Compound; Symmetry; System; Method; Remark; Result
orthorhombic OsK₂O₂Br₂Cl₂; Fmmm, no. 69; -; r²SCAN+D3(BJ)-ATM; doubtful; hole mass (harmonic mean over directions) 1.950 m_e
tetragonal Si₇C; P4̄m2, no. 115; pressure: 5 GPa; r²SCAN+D3(BJ); -; theoretical band gap 0.00 eV
monoclinic Li₂CdI₄ (lithium cadmium iodide); C2/m, no. 12; -; MS2; -; theoretical smallest direct gap 2.783 eV
rhombohedral CuMn₂SnO₆ (copper manganese tin oxide); R3, no. 146; -; DFT-LDA; -; theoretical band gap 0.00 eV
trigonal Mo₂ZrSiC₄; P3m1, no. 156; (101̄0) biaxial strain, ε = -0.5%; PET-OMat-S (machine-learned potential); without LO-TO splitting; top optical phonon 742 cm⁻¹
NaO2F2; C2/m; -; r²SCAN+rVV10; -; energy of formation -1.12 eV per atom
monoclinic Cd₃PCl₃; Pm, no. 6; -; RS-DDH; -; theoretical smallest direct gap 2.847 eV
tetragonal Mg₂OS; I4̄2d, no. 122; -; MACE-MPA-0 (machine-learned potential); -; energy of formation -1.99 eV per atom
MnHgS2; P3m1; -; DFT-LDA; -; volume 22.2 Å³ per atom
monoclinic V₆C₃N₂; C2/m, no. 12; -; DFT (PBEsol); without LO-TO splitting; top optical phonon 833 cm⁻¹
tetragonal intermetallic Fe₂CoPtNi₂; P4mm, no. 99; (110) biaxial strain, ε = -0.8%; optB88-vdW; -; net moment 1.43 μB per atom
tetragonal intermetallic TiIrAg₂; P4/mmm, no. 123; -; r²SCAN+SOC; -; "density of states within about 0.2 eV of the Fermi level 0.669 states/eV per atom; largest spin moment on one atom 0.644 μB; largest orbital moment on one atom, in size 0.041 μB"
orthorhombic Ni₂Co₂AsP; Imma, no. 74; -; HSE06 hybrid DFT; -; theoretical band gap 0.00 eV
La2Pt4ZnAg3; C222; -; DFT (PBEsol); -; density of states within about 0.2 eV of the Fermi level 0.378 states/eV per atom
rhombohedral Cs₃Rb₂LiSb₂ (cesium rubidium lithium antimonide); R3̄m, no. 166; -; r2SCAN meta-GGA; -; mean electron mass 0.20 electron masses
tetragonal intermetallic Ag₃ZnIn₂; P4/mmm, no. 123; lattice parameters set to Mg₃ZnIn₂ values; r2SCAN meta-GGA; -; "density of states within about 0.2 eV of the Fermi level 0.332 states/eV per atom; Drude plasma energy (mean over directions) 7.967 eV; Drude plasma energy (in the basal plane) 8.183 eV; Drude plasma energy (along c) 7.516 eV; resistivity times mean free path, ρλ (mean over directions) 10.08 10⁻¹⁶ Ω m²; resistivity times mean free path, ρλ (in the basal plane) 9.544 10⁻¹⁶ Ω m²"